- HfCl₄ on the (101) surface of α-cristobalite SiO₂ carrying 4.9 Si–CH₃ groups per nm², coverage 0.61 × 10¹⁴ cm⁻², molecular state: CCSD(T)-corrected RPA+rSE//r²SCAN+rVV10 (remark: not checked against measurements) E_ads (negative for stable adsorption) -0.31 eV